Relaxed structures from a DFT study of Hf at the coincidence interface of Ru(0001) with O-terminated α-quartz SiO2(0001)

They can include metastable forms and reference structures, such as a clean host or a free molecule. Learned potentials proposed many of the starting structures, and made any amorphous part.

A periodic cell (HfO48Ru90Si20), relaxed in r2SCAN with the first 25 atoms held:
159
Lattice="9.4652 2.342 0 -6.7608 7.0261 0 0.3336 -0.0335 25.4261" pbc="T T T"
Si 2.09 1.326 21.896
Si 6.592 3.058 21.914
Si 3.557 6.033 21.892
Si -1.089 5.077 21.99
O 6.552 4.449 22.728
O 3.452 4.636 22.679
O 1.813 2.608 22.83
O -4.709 7.048 22.891
O 6.249 1.89 23.028
O -1.665 6.231 23.013
O 3.222 7.204 22.991
O -0.812 3.856 23.058
Ru -3.401 7.061 24.588
Ru -0.599 7.055 24.646
Ru 7.449 2.318 24.739
Ru -0.624 2.4 24.715
Ru 2.076 2.408 24.726
Ru 4.856 2.367 24.683
Ru -1.95 4.682 24.677
Ru 0.694 4.678 24.705
Ru 3.458 4.68 24.659
Ru 6.185 4.686 24.655
Ru 2.101 7.044 24.679
Ru -5.979 7.071 24.673
Ru 4.692 7.06 24.674
Ru 1.762 0.845 1.284
Ru -2.321 3.189 1.301
Ru 0.4 3.185 1.319
Ru 3.113 3.19 1.301
Ru 5.806 3.212 1.315
Ru 8.523 3.186 1.295
Ru -3.662 5.548 1.263
Ru 1.75 5.528 1.278
Ru 4.461 5.535 1.28
Ru -0.962 5.552 1.284
Ru -2.302 7.87 1.277
Ru 0.398 7.873 1.326
Ru 3.084 7.881 1.308
Ru 0.399 0.096 3.431
Ru -0.957 2.425 3.442
Ru 1.758 2.428 3.443
Ru 4.449 2.426 3.422
Ru 7.165 2.438 3.441
Ru -2.319 4.776 3.416
Ru 0.405 4.775 3.419
Ru 3.102 4.772 3.428
Ru 5.796 4.778 3.433
Ru -3.652 7.115 3.416
Ru -0.959 7.115 3.433
Ru 1.748 7.103 3.432
Ru 4.458 7.112 3.421
Ru 1.758 0.879 5.568
Ru -2.313 3.229 5.562
Ru 0.399 3.225 5.567
Ru 3.104 3.227 5.562
Ru 5.805 3.224 5.577
Ru 8.514 3.222 5.581
Ru -3.659 5.572 5.567
Ru -0.96 5.569 5.564
Ru 1.748 5.564 5.582
Ru 4.455 5.573 5.563
Ru -2.309 7.907 5.584
Ru 0.393 7.907 5.565
Ru 3.103 7.906 5.571
Ru 0.415 0.125 7.694
Ru -0.957 2.463 7.69
Ru 1.751 2.455 7.697
Ru 4.455 2.462 7.699
Ru 7.149 2.459 7.695
Ru -2.305 4.809 7.711
Ru 0.385 4.801 7.691
Ru 3.111 4.802 7.698
Ru 5.801 4.788 7.707
Ru -3.657 7.146 7.719
Ru -0.966 7.144 7.721
Ru 1.739 7.149 7.697
Ru 4.459 7.135 7.705
Ru -2.329 3.247 9.811
Ru 0.426 3.215 9.795
Ru 3.063 3.241 9.811
Ru 8.509 3.254 9.806
Ru 1.763 5.594 9.799
Ru 0.377 7.931 9.829
Ru 3.107 7.912 9.787
Ru 1.785 0.945 9.859
Ru 5.812 3.228 9.862
Ru -3.673 5.592 9.852
Ru -0.977 5.616 9.869
Ru 4.464 5.574 9.856
Ru -2.31 7.935 9.892
Ru 0.356 0.086 11.797
Ru -0.939 2.468 11.803
Ru 0.446 4.798 11.78
Ru 1.713 7.159 11.822
Ru 4.356 2.548 11.858
Ru 7.238 2.509 11.88
Ru -2.339 4.73 11.877
Ru 3.056 4.847 11.854
Ru 5.858 4.84 11.903
Ru -3.581 7.125 11.946
Ru 4.418 7.204 11.877
Ru -0.937 7.115 12.074
Hf 1.645 2.525 13.098
O 8.808 2.191 13.579
O -2.961 3.508 13.625
O 0.541 6.896 13.609
O 1.583 4.501 13.711
O -0.369 2.432 13.836
O -4.852 5.338 13.837
O -2.186 7.313 13.75
O 3.551 2.643 13.872
Si -0.334 1.006 14.638
Si 0.996 5.74 14.645
Si 4.46 1.588 14.72
Si -3.861 4.383 14.674
O 1.279 1.22 15.066
O 5.822 2.374 15.125
O -0.182 5.103 15.527
O -2.829 5.196 15.629
O 2.167 6.341 15.563
O 4.747 5.754 15.662
O 8.27 3.047 15.948
O 3.662 1.225 16.092
Si 6.794 2.544 16.411
Si 2.108 1.098 16.504
Si -1.483 4.926 16.467
Si 3.379 5.825 16.502
O 3.026 4.334 16.993
O -1.509 3.431 17.079
O -5.03 6.712 17.128
O 0.065 8.126 17.113
O 1.647 2.256 17.532
O 6.359 3.674 17.479
O -1.388 5.984 17.676
O 3.464 6.777 17.8
Si 2.296 3.581 18.216
Si 7.227 4.852 18.196
Si -0.703 7.308 18.279
Si 3.922 8.2 18.402
O 4.889 1.146 18.95
O 1.193 4.519 18.939
O 6.156 5.703 19.035
O 2.668 8.907 19.122
O -1.098 1.924 19.173
O 3.359 3.21 19.346
O -4.302 5.723 19.431
O 0.418 6.965 19.374
Si 1.172 5.717 20.044
Si -0.402 0.788 20.086
Si 4.342 2.17 20.063
Si -3.533 4.495 20.156
O 2.642 6.124 20.551
O 0.979 1.32 20.716
O 5.549 3.019 20.692
O -2.09 4.911 20.747
O 3.551 1.352 21.198
O 8.054 2.721 21.277
O 0.368 5.343 21.382
O 5.056 6.32 21.381

A periodic cell (HfO48Ru90Si20), relaxed in r2SCAN with the first 25 atoms held:
159
Lattice="9.4652 2.342 0 -6.7608 7.0261 0 0.3336 -0.0335 25.4261" pbc="T T T"
Si 2.09 1.326 21.896
Si 6.592 3.058 21.914
Si 3.557 6.033 21.892
Si -1.089 5.077 21.99
O 6.552 4.449 22.728
O 3.452 4.636 22.679
O 1.813 2.608 22.83
O -4.709 7.048 22.891
O 6.249 1.89 23.028
O -1.665 6.231 23.013
O 3.222 7.204 22.991
O -0.812 3.856 23.058
Ru -3.401 7.061 24.588
Ru -0.599 7.055 24.646
Ru 7.449 2.318 24.739
Ru -0.624 2.4 24.715
Ru 2.076 2.408 24.726
Ru 4.856 2.367 24.683
Ru -1.95 4.682 24.677
Ru 0.694 4.678 24.705
Ru 3.458 4.68 24.659
Ru 6.185 4.686 24.655
Ru 2.101 7.044 24.679
Ru -5.979 7.071 24.673
Ru 4.692 7.06 24.674
Ru 1.764 0.821 1.289
Ru -2.318 3.166 1.297
Ru 0.403 3.162 1.324
Ru 3.117 3.168 1.304
Ru 5.808 3.191 1.312
Ru 8.522 3.165 1.296
Ru -3.66 5.524 1.263
Ru -0.96 5.529 1.286
Ru 1.753 5.508 1.278
Ru 4.463 5.513 1.276
Ru -2.3 7.846 1.279
Ru 0.401 7.851 1.328
Ru 3.089 7.859 1.31
Ru -0.953 2.373 3.443
Ru 1.766 2.375 3.432
Ru 4.455 2.376 3.423
Ru 7.169 2.387 3.443
Ru -2.314 4.721 3.415
Ru 0.411 4.723 3.423
Ru 3.111 4.718 3.432
Ru 5.802 4.726 3.446
Ru -6.357 7.069 3.435
Ru -3.648 7.06 3.426
Ru -0.952 7.061 3.43
Ru 1.756 7.052 3.432
Ru 4.465 7.057 3.423
Ru 1.764 0.795 5.572
Ru -2.3 3.141 5.566
Ru 0.41 3.141 5.57
Ru 3.117 3.143 5.584
Ru 5.812 3.139 5.579
Ru 8.521 3.135 5.584
Ru -3.653 5.481 5.579
Ru -0.947 5.481 5.563
Ru 1.76 5.48 5.57
Ru 4.462 5.484 5.572
Ru -2.299 7.822 5.569
Ru 0.406 7.821 5.56
Ru 3.112 7.822 5.574
Ru -0.951 2.344 7.697
Ru 1.764 2.335 7.703
Ru 4.47 2.343 7.711
Ru 7.158 2.342 7.703
Ru -2.293 4.678 7.703
Ru 0.401 4.684 7.7
Ru 3.128 4.692 7.717
Ru 5.809 4.678 7.713
Ru -6.34 7.027 7.703
Ru -3.646 7.021 7.71
Ru -0.95 7.018 7.694
Ru 1.764 7.031 7.702
Ru 4.471 7.009 7.713
Ru 1.792 0.761 9.849
Ru -2.325 3.076 9.811
Ru 0.413 3.093 9.812
Ru 3.126 3.125 9.848
Ru 8.525 3.112 9.818
Ru -0.939 5.45 9.848
Ru 1.773 5.453 9.834
Ru -2.295 7.764 9.845
Ru 0.385 7.771 9.81
Ru 3.12 7.776 9.812
Ru 5.813 3.147 9.877
Ru -3.642 5.444 9.857
Ru 4.492 5.415 9.9
Ru -2.311 4.576 11.847
Ru 0.459 4.599 11.822
Ru -6.397 6.967 11.812
Ru 1.721 7.013 11.842
Ru -0.929 2.281 11.859
Ru 1.736 2.322 11.855
Ru 4.446 2.255 11.855
Ru 7.243 2.304 11.852
Ru 3.036 4.658 11.934
Ru -3.644 6.939 11.949
Ru -0.911 6.977 11.927
Ru 4.46 7.055 11.883
Hf 6.186 4.485 13.409
O 4.535 1.068 13.639
O 0.466 6.861 13.605
O 4.275 3.675 13.738
O 1.443 4.408 13.666
O -4.493 5.919 13.713
O 2.357 8.999 13.676
O -2.723 4.047 13.841
O -1.304 1.994 13.989
Si 0.951 5.662 14.595
Si -0.337 0.87 14.687
Si 4.499 2.312 14.656
Si -3.73 4.963 14.741
O 1.11 1.488 15.086
O 6.008 2.838 15.166
O 4.785 6.153 15.424
O 2.152 6.24 15.508
O -0.233 5.183 15.581
O 3.553 1.993 15.902
O -2.822 5.642 15.883
O 8.456 2.751 16.094
Si 2.041 1.641 16.405
Si 3.474 6.123 16.402
Si 6.927 2.56 16.526
Si -1.468 5.066 16.589
O -1.636 3.514 17.021
O -0.154 8.104 17.027
O 3.446 4.743 17.233
O 1.589 2.887 17.32
O -4.757 7.349 17.32
O 3.576 7.347 17.425
O 6.538 3.651 17.637
O -1.295 5.949 17.924
Si 2.407 3.963 18.207
Si -2.222 2.637 18.254
Si -5.429 6.261 18.314
Si -0.775 7.406 18.357
O 1.28 4.933 18.826
O 4.773 1.276 18.887
O 6.095 5.82 18.991
O 2.676 9.158 18.997
O -1.059 2.198 19.282
O 3.24 3.305 19.409
O -4.327 5.848 19.43
O 0.355 7.261 19.499
Si -0.413 0.937 20.076
Si 4.272 2.26 20.066
Si -3.576 4.594 20.141
Si 1.143 5.965 20.064
O 2.62 6.288 20.589
O 0.98 1.369 20.732
O 5.517 3.047 20.704
O -2.127 4.95 20.764
O 3.542 1.373 21.188
O 8.035 2.764 21.217
O 0.34 5.382 21.327
O 5.038 6.338 21.346

A periodic cell (HfO48Ru91Si20), relaxed in r2SCAN with the first 25 atoms held:
160
Lattice="9.4652 2.342 0 -6.7608 7.0261 0 0.3336 -0.0335 25.4261" pbc="T T T"
Si 2.09 1.326 21.896
Si 6.592 3.058 21.914
Si 3.557 6.033 21.892
Si -1.089 5.077 21.99
O 6.552 4.449 22.728
O 3.452 4.636 22.679
O 1.813 2.608 22.83
O -4.709 7.048 22.891
O 6.249 1.89 23.028
O -1.665 6.231 23.013
O 3.222 7.204 22.991
O -0.812 3.856 23.058
Ru -3.401 7.061 24.588
Ru -0.599 7.055 24.646
Ru 7.449 2.318 24.739
Ru -0.624 2.4 24.715
Ru 2.076 2.408 24.726
Ru 4.856 2.367 24.683
Ru -1.95 4.682 24.677
Ru 0.694 4.678 24.705
Ru 3.458 4.68 24.659
Ru 6.185 4.686 24.655
Ru 2.101 7.044 24.679
Ru -5.979 7.071 24.673
Ru 4.692 7.06 24.674
Ru 1.78 0.839 1.282
Ru -2.302 3.185 1.294
Ru 0.419 3.183 1.317
Ru 3.132 3.187 1.294
Ru 5.827 3.21 1.31
Ru 8.54 3.182 1.286
Ru -3.645 5.544 1.254
Ru -0.943 5.548 1.278
Ru 1.769 5.525 1.27
Ru 4.478 5.532 1.272
Ru -2.282 7.865 1.269
Ru 0.418 7.869 1.317
Ru 3.105 7.879 1.302
Ru -0.915 2.418 3.432
Ru 1.803 2.419 3.415
Ru 4.494 2.418 3.411
Ru 7.21 2.428 3.427
Ru -2.273 4.767 3.403
Ru 0.447 4.768 3.409
Ru 3.148 4.764 3.42
Ru 5.839 4.773 3.417
Ru -6.319 7.112 3.421
Ru -3.609 7.103 3.403
Ru -0.914 7.106 3.421
Ru 1.791 7.095 3.414
Ru 4.502 7.103 3.409
Ru 1.826 0.87 5.548
Ru -2.236 3.215 5.547
Ru 0.47 3.216 5.549
Ru 3.177 3.216 5.544
Ru 8.585 3.211 5.546
Ru -3.589 5.559 5.549
Ru -0.883 5.556 5.547
Ru 4.526 5.558 5.544
Ru -2.235 7.896 5.544
Ru 0.468 7.895 5.544
Ru 5.878 3.213 5.562
Ru 1.824 5.555 5.556
Ru 3.173 7.894 5.552
Ru 0.512 0.098 7.677
Ru -0.852 2.447 7.678
Ru 1.843 2.439 7.664
Ru 4.566 2.446 7.676
Ru 7.246 2.438 7.674
Ru -2.206 4.787 7.676
Ru 0.497 4.784 7.67
Ru 3.207 4.795 7.686
Ru 5.9 4.781 7.674
Ru -3.555 7.133 7.668
Ru -0.855 7.133 7.689
Ru 1.839 7.127 7.677
Ru 4.549 7.114 7.675
Ru 1.898 0.894 9.807
Ru -2.191 3.22 9.789
Ru 0.533 3.215 9.8
Ru 3.218 3.229 9.779
Ru 5.948 3.229 9.841
Ru 8.635 3.213 9.759
Ru -3.565 5.58 9.76
Ru -0.822 5.599 9.808
Ru 1.886 5.576 9.811
Ru 4.589 5.568 9.832
Ru -2.171 7.901 9.814
Ru 0.499 7.898 9.82
Ru 3.22 7.894 9.796
Ru 0.505 0.081 11.767
Ru -0.789 2.401 11.799
Ru 1.951 2.461 11.848
Ru 4.546 2.495 11.804
Ru 7.37 2.456 11.832
Ru -2.162 4.81 11.758
Ru 0.571 4.76 11.818
Ru 3.257 4.761 11.826
Ru 1.848 7.147 11.838
Ru 5.976 4.85 11.901
Ru -3.443 7.117 11.858
Ru 4.58 7.153 11.854
Ru -0.85 7.136 12.127
O 2.206 9.078 13.505
O 3.386 2.781 13.627
O -2.31 7.413 13.729
O 0.457 7.149 13.77
O -0.729 2.217 13.916
O 0.773 4.544 13.897
O 4.418 7.329 13.876
O 6.278 5.371 14.027
Hf -1.324 4.068 14.08
Si 4.203 1.756 14.606
Si -0.375 0.808 14.655
Si 0.807 5.942 14.746
Si 5.351 6.459 14.796
O 5.559 2.518 15.118
O 1.068 1.102 15.275
O -2.847 5.017 15.495
O -0.471 5.424 15.712
O 2.066 6.291 15.652
O 8.1 2.793 15.86
O 3.482 1.346 16.016
O 4.636 5.75 16.032
Si 6.596 2.506 16.349
Si 1.999 1.068 16.578
Si -1.715 5.036 16.696
Si 3.187 5.801 16.704
O -0.218 8.059 17.023
O -1.577 3.487 17.123
O 2.834 4.301 17.124
O -4.909 6.626 17.221
O 6.353 3.648 17.483
O 1.569 2.16 17.713
O -1.746 6.052 17.901
O 3.25 6.81 17.948
Si 7.161 4.836 18.226
Si -0.864 7.368 18.326
Si 2.149 3.53 18.358
Si 3.873 8.206 18.476
O 4.804 1.302 18.957
O 1.048 4.516 19.021
O 6.085 5.735 19.006
O 2.623 9.005 19.087
O -1.151 1.994 19.223
O 0.332 6.982 19.323
O 3.236 3.289 19.504
O -4.396 5.706 19.549
Si -0.418 0.846 20.099
Si 4.287 2.259 20.134
Si 1.127 5.777 20.06
Si -3.553 4.484 20.189
O 2.611 6.163 20.556
O 0.979 1.351 20.711
O 5.536 3.078 20.7
O -2.089 4.881 20.739
O 3.567 1.349 21.236
O 8.048 2.72 21.271
O 0.351 5.445 21.417
O 5.067 6.259 21.403

A periodic cell (HfO48Ru90Si20), relaxed in r2SCAN with the first 25 atoms held:
159
Lattice="9.4652 2.342 0 -6.7608 7.0261 0 0.3336 -0.0335 25.4261" pbc="T T T"
Si 2.09 1.326 21.896
Si 6.592 3.058 21.914
Si 3.557 6.033 21.892
Si -1.089 5.077 21.99
O 6.552 4.449 22.728
O 3.452 4.636 22.679
O 1.813 2.608 22.83
O -4.709 7.048 22.891
O 6.249 1.89 23.028
O -1.665 6.231 23.013
O 3.222 7.204 22.991
O -0.812 3.856 23.058
Ru -3.401 7.061 24.588
Ru -0.599 7.055 24.646
Ru 7.449 2.318 24.739
Ru -0.624 2.4 24.715
Ru 2.076 2.408 24.726
Ru 4.856 2.367 24.683
Ru -1.95 4.682 24.677
Ru 0.694 4.678 24.705
Ru 3.458 4.68 24.659
Ru 6.185 4.686 24.655
Ru 2.101 7.044 24.679
Ru -5.979 7.071 24.673
Ru 4.692 7.06 24.674
Ru 1.766 0.833 1.288
Ru -2.316 3.178 1.301
Ru 0.405 3.177 1.324
Ru 3.117 3.182 1.302
Ru 5.807 3.203 1.317
Ru 8.524 3.176 1.296
Ru -3.658 5.54 1.263
Ru -0.959 5.541 1.286
Ru 1.755 5.52 1.275
Ru 4.463 5.524 1.276
Ru -2.298 7.86 1.279
Ru 0.402 7.864 1.327
Ru 3.089 7.871 1.31
Ru -0.948 2.406 3.445
Ru 1.767 2.407 3.429
Ru 4.459 2.406 3.426
Ru 7.172 2.416 3.444
Ru -2.31 4.752 3.417
Ru 0.414 4.753 3.422
Ru 5.803 4.756 3.431
Ru -6.353 7.096 3.434
Ru -3.646 7.091 3.428
Ru -0.949 7.093 3.432
Ru 1.759 7.082 3.429
Ru 4.464 7.088 3.422
Ru 3.112 4.75 3.452
Ru 1.768 0.842 5.569
Ru -2.296 3.192 5.565
Ru 0.414 3.192 5.584
Ru 3.119 3.193 5.572
Ru 5.815 3.191 5.594
Ru 8.525 3.187 5.567
Ru -3.647 5.536 5.563
Ru -0.943 5.533 5.566
Ru 1.765 5.53 5.572
Ru 4.466 5.534 5.572
Ru -2.291 7.872 5.564
Ru 0.409 7.873 5.563
Ru 3.115 7.871 5.593
Ru 0.424 0.072 7.706
Ru -0.936 2.413 7.706
Ru 1.769 2.407 7.693
Ru 4.477 2.409 7.704
Ru 7.171 2.417 7.71
Ru 3.126 4.75 7.734
Ru 5.823 4.743 7.704
Ru -2.278 4.753 7.702
Ru 0.412 4.755 7.696
Ru -3.631 7.099 7.708
Ru -0.945 7.096 7.714
Ru 1.763 7.096 7.698
Ru 4.479 7.087 7.706
Ru 1.811 0.828 9.837
Ru -2.28 3.184 9.818
Ru 0.418 3.187 9.819
Ru 8.531 3.201 9.822
Ru 1.796 5.526 9.822
Ru 4.457 5.503 9.849
Ru -3.616 5.55 9.83
Ru 3.117 7.849 9.799
Ru 0.391 7.877 9.835
Ru 3.129 3.22 9.856
Ru 5.811 3.186 9.888
Ru -0.938 5.559 9.863
Ru -2.292 7.868 9.878
Ru 1.711 2.356 11.833
Ru 0.451 4.72 11.82
Ru -6.373 7.046 11.806
Ru 1.725 7.118 11.845
Ru 4.466 7.15 11.822
Ru -0.898 2.432 11.884
Ru 4.471 2.437 11.902
Ru 7.263 2.441 11.892
Ru -2.3 4.662 11.863
Ru 5.902 4.802 11.903
Ru -3.705 7.009 12.034
Ru -0.834 7.069 11.993
Hf 3.1 4.689 12.548
O -2.25 7.932 13.452
O 8.924 2.159 13.592
O -3.02 3.695 13.619
O -4.55 5.82 13.648
O 0.487 7.022 13.633
O 1.448 4.622 13.795
O -0.775 2.386 13.853
O 3.894 3.338 13.863
Si -0.303 1.055 14.623
Si -3.932 4.635 14.581
Si 4.502 2.063 14.657
Si 0.777 5.815 14.686
O 1.244 1.272 15.08
O 5.977 2.501 15.114
O 4.31 6.075 15.173
O -0.558 5.271 15.368
O -3.097 5.229 15.829
O 1.805 6.308 15.82
O 3.658 1.581 15.932
O 8.392 2.974 15.989
Si 2.115 1.424 16.425
Si 6.902 2.572 16.441
Si 3.278 6.071 16.426
Si -1.645 5.01 16.515
O -1.533 3.51 17.092
O 0.034 8.155 17.133
O 3.346 4.643 17.161
O 1.662 2.704 17.301
O -4.763 7.183 17.382
O 6.439 3.705 17.498
O 3.604 7.189 17.512
O -1.441 6.047 17.728
Si -2.231 2.578 18.218
Si 2.384 3.842 18.188
Si -0.766 7.392 18.306
Si -5.44 6.127 18.379
O 1.243 4.785 18.84
O 4.807 1.271 18.885
O 6.118 5.763 19.01
O 2.673 9.027 19.068
O -1.096 2.05 19.235
O 3.26 3.28 19.405
O -4.324 5.78 19.495
O 0.297 7.101 19.483
Si -0.414 0.857 20.085
Si 4.291 2.238 20.061
Si 1.141 5.855 20.055
Si -3.555 4.528 20.161
O 2.619 6.226 20.573
O 0.97 1.347 20.735
O 5.525 3.042 20.705
O -2.106 4.915 20.76
O 3.545 1.368 21.191
O 8.043 2.731 21.257
O 0.365 5.332 21.363
O 5.054 6.3 21.378

A periodic cell (HfO48Ru90Si20), relaxed in r2SCAN with the first 25 atoms held:
159
Lattice="9.4652 2.342 0 -6.7608 7.0261 0 0.3336 -0.0335 25.4261" pbc="T T T"
Si 2.09 1.326 21.896
Si 6.592 3.058 21.914
Si 3.557 6.033 21.892
Si -1.089 5.077 21.99
O 6.552 4.449 22.728
O 3.452 4.636 22.679
O 1.813 2.608 22.83
O -4.709 7.048 22.891
O 6.249 1.89 23.028
O -1.665 6.231 23.013
O 3.222 7.204 22.991
O -0.812 3.856 23.058
Ru -3.401 7.061 24.588
Ru -0.599 7.055 24.646
Ru 7.449 2.318 24.739
Ru -0.624 2.4 24.715
Ru 2.076 2.408 24.726
Ru 4.856 2.367 24.683
Ru -1.95 4.682 24.677
Ru 0.694 4.678 24.705
Ru 3.458 4.68 24.659
Ru 6.185 4.686 24.655
Ru 2.101 7.044 24.679
Ru -5.979 7.071 24.673
Ru 4.692 7.06 24.674
Ru 1.759 0.832 1.285
Ru -2.323 3.178 1.301
Ru 0.397 3.176 1.323
Ru 3.112 3.178 1.305
Ru 5.802 3.201 1.317
Ru 8.518 3.175 1.296
Ru -3.665 5.54 1.261
Ru -0.966 5.541 1.287
Ru 1.749 5.519 1.278
Ru 4.457 5.525 1.28
Ru -2.307 7.856 1.274
Ru 0.396 7.863 1.326
Ru 3.084 7.871 1.31
Ru -0.964 2.403 3.443
Ru 1.754 2.401 3.428
Ru 4.442 2.401 3.428
Ru 7.158 2.41 3.442
Ru 3.096 4.745 3.437
Ru -2.326 4.751 3.415
Ru 0.397 4.753 3.425
Ru 5.788 4.755 3.43
Ru -6.367 7.093 3.433
Ru -3.661 7.089 3.443
Ru -0.965 7.088 3.428
Ru 1.742 7.08 3.434
Ru 4.45 7.086 3.422
Ru 1.745 0.841 5.576
Ru -2.319 3.186 5.561
Ru 0.387 3.188 5.568
Ru 3.093 3.185 5.582
Ru 5.792 3.186 5.575
Ru 8.498 3.181 5.564
Ru -3.672 5.529 5.566
Ru -0.969 5.53 5.58
Ru 1.739 5.525 5.574
Ru 4.441 5.527 5.57
Ru -2.319 7.866 5.571
Ru 0.386 7.866 5.564
Ru 3.093 7.867 5.59
Ru 0.388 0.065 7.695
Ru -0.971 2.404 7.699
Ru 1.738 2.403 7.695
Ru 4.44 2.401 7.71
Ru 7.135 2.403 7.707
Ru -2.318 4.748 7.696
Ru 3.091 4.739 7.721
Ru 5.787 4.737 7.706
Ru 0.372 4.754 7.706
Ru -3.669 7.09 7.736
Ru -0.98 7.094 7.709
Ru 1.735 7.097 7.711
Ru 4.439 7.083 7.697
Ru 1.767 0.835 9.845
Ru -2.328 3.17 9.813
Ru 0.362 3.175 9.807
Ru 8.481 3.198 9.803
Ru -3.681 5.542 9.843
Ru 1.745 5.529 9.831
Ru 0.361 7.857 9.85
Ru 3.107 7.861 9.818
Ru 3.1 3.173 9.859
Ru 5.776 3.169 9.877
Ru 4.426 5.511 9.852
Ru -0.995 5.56 9.85
Ru -2.332 7.852 9.878
Ru 0.294 0.038 11.801
Ru 0.384 4.714 11.804
Ru -0.938 2.398 11.871
Ru 1.7 2.443 11.86
Ru 7.205 2.413 11.882
Ru -2.318 4.658 11.862
Ru 3.011 4.718 11.917
Ru 5.802 4.813 11.884
Ru 1.717 7.113 11.853
Ru 4.382 7.069 11.865
Ru 4.439 2.529 11.956
Ru -0.864 7.032 12.006
Hf -3.738 7.014 12.477
O -2.228 8 13.549
O 8.927 2.156 13.614
O -3.071 3.628 13.551
O 1.531 4.44 13.56
O 0.51 6.852 13.642
O 4.054 3.432 13.796
O -0.782 2.394 13.851
O -4.505 5.747 13.892
Si -0.272 1.074 14.614
Si 1.13 5.665 14.579
Si 4.56 2.207 14.708
Si -3.656 4.606 14.702
O 1.3 1.301 15.025
O 6.051 2.535 15.188
O 2.413 6.294 15.324
O -2.453 5.36 15.468
O 0.135 5.098 15.709
O 4.964 6.091 15.765
O 3.671 1.696 15.95
O 8.477 3.02 16.017
Si 2.137 1.403 16.41
Si 6.998 2.604 16.495
Si -1.26 5.002 16.501
Si 3.516 6.042 16.471
O -1.463 3.522 17.099
O 3.291 4.599 17.14
O -4.743 7.057 17.238
O 0.163 8.177 17.176
O 1.645 2.604 17.377
O 6.523 3.721 17.56
O 3.431 7.155 17.625
O -1.306 6.063 17.71
Si -2.202 2.648 18.24
Si 2.36 3.804 18.195
Si -5.482 6.139 18.35
Si -0.685 7.417 18.32
O 4.853 1.27 18.877
O 1.229 4.755 18.854
O 6.113 5.851 18.962
O 2.668 9.168 18.993
O -1.109 2.172 19.33
O 3.27 3.267 19.399
O -4.375 5.825 19.494
O 0.34 7.116 19.524
Si -0.422 0.923 20.09
Si 4.301 2.226 20.053
Si -3.574 4.579 20.15
Si 1.15 5.836 20.062
O 2.626 6.207 20.573
O 0.968 1.368 20.747
O 5.519 3.042 20.712
O -2.123 4.956 20.762
O 3.543 1.354 21.177
O 8.041 2.736 21.244
O 0.367 5.312 21.366
O 5.05 6.312 21.361
